Computed values

PBEsol gives Mo$_{4}$Rh (space group R-3m) a lowest ω$_{opt}$(Γ) (< 0 if imaginary) of 71.42 1/cm, a phonon-limited basal-plane resistivity at 300 K of 46.80 μΩ cm, a c-axis resistivity due to electron-phonon scattering at 300 K of 28.79 μΩ cm, a total EPC strength λ of 1.043 and an electron mean free path at 300 K of 2.515 nm.

PET-OMat-S (machine-learned potential) predicts that C49 ZrSi$_{2}$ (uniaxial [100] strain of +1.5%) has a lowest ω$_{opt}$(Γ) (< 0 if imaginary) of 142.1 1/cm.

r2SCAN+D3(BJ) gives Bi$_{3}$SbS$_{4}$Br$_{4}$ (space group P1) (+2.4% (100) biaxial strain) a lowest ω$_{opt}$(Γ) (< 0 if imaginary) of 35.69 1/cm.

r2SCAN+D3(BJ) predicts that Sr$_{2}$AsPS$_{6}$ (space group R3) has a lowest ω$_{opt}$(Γ) (< 0 if imaginary) of 54.46 1/cm.

r2SCAN predicts that RbIO3 (space group R3m) has a lowest ω$_{opt}$(Γ) (< 0 if imaginary) of 77.84 1/cm, an ε$_{∞}$ (isotropic average) of 3.316, an orientationally averaged refractive index in the long-wavelength limit of 1.821 and a double refraction (n$_{e}$ − n$_{o}$) of -0.133.

PBEsol gives NbAuAl (space group P6$_{3}$/mmc) a lowest ω$_{opt}$(Γ) (< 0 if imaginary) of 70.39 1/cm.

SevenNet-l3i5 (machine-learned potential) gives CdMg$_{3}$Se$_{3}$Te (space group R3m) a lowest ω$_{opt}$(Γ) (< 0 if imaginary) of 54.28 1/cm.

r2SCAN predicts that IrS$_{2}$ (space group P4$_{2}$/mnm) has a lowest ω$_{opt}$(Γ) (< 0 if imaginary) of -87.18 1/cm.

HSE06 gives GeSe$_{2}$ (space group Pa-3) (cell parameters taken from PbSe$_{2}$) a lowest ω$_{opt}$(Γ) (< 0 if imaginary) of -126.5 1/cm.

PET-MAD-S 1.6 (machine-learned potential) predicts that cubic perovskite BaMoO$_{3}$ (space group Pm-3m) (+2.4% (001) biaxial strain) has a lowest ω$_{opt}$(Γ) (< 0 if imaginary) of 133.0 1/cm.

PBEsol predicts that Na$_{2}$HfO$_{3}$ (space group C2/c) has a lowest ω$_{opt}$(Γ) (< 0 if imaginary) of 94.28 1/cm, an ε$_{∞}$ (isotropic average) of 2.995 and an orientationally averaged refractive index in the long-wavelength limit of 1.731.

r2SCAN predicts that CaC2-type BaO$_{2}$ (uniaxial [100] strain of -3%) has a lowest ω$_{opt}$(Γ) (< 0 if imaginary) of 175.4 1/cm, a mean phonon thermal conductivity κ$_{ph}$ at a temperature of 300 K of 5.716 W/mK, a basal-plane (⊥ c) lattice thermal conductivity at T = 300 K of 6.014 W/mK, a c-axis lattice thermal conductivity at 300 K of 5.119 W/mK and a mean phonon thermal conductivity κ$_{ph}$ at 300 K, excluding phonon-isotope scattering of 5.738 W/mK.

MACE-MPA-0 (machine-learned potential) gives FePtSi$_{2}$ (space group P4/mmm) a lowest ω$_{opt}$(Γ) (< 0 if imaginary) of -121.2 1/cm.

PET-OMat-S (machine-learned potential) gives CuInO2 (space group R-3m) (on the lattice of CuTlO2) a lowest ω$_{opt}$(Γ) (< 0 if imaginary) of 118.0 1/cm.

HSEsol predicts that LiB (space group P6$_{3}$/mmc) (cell parameters taken from IrB) has a lowest ω$_{opt}$(Γ) (< 0 if imaginary) of -494.1 1/cm.

r2SCAN gives Li$_{2}$Sr$_{2}$BrCl$_{5}$ (space group P1) (cell parameters taken from Li$_{2}$Ca$_{2}$BrCl$_{5}$) a lowest ω$_{opt}$(Γ) (< 0 if imaginary) of 70.87 1/cm.